DFT results

amorphous indium gallium zinc oxide with an atomic ratio of In:Ga:Zn = 1:2:1, Ga atom (bonded to 4 O; 3.11 Å from the defect) at interstitial H (charge -1; as H on metal; nearest metals Zn at 1.7 Å, In at 2.0 Å, In at 2.6 Å, Zn at 3.0 Å and Ga at 3.1 Å) | r2SCAN (remark: such values missed their lab check; a learned potential made the glass; usually not the lowest form at this charge) | quadrupole coupling C_Q of ⁷¹Ga 11.9 MHz | field-gradient asymmetry η 0.75